First-principles data

Ti(N(CH3)2)Cl adsorbed on Si/Ti-terminated C54-TiSi2(131) (axes a < b < c) by rev-vdW-DF2 -> length of the Ti–Cl bond in the adsorbed state 2.37 Å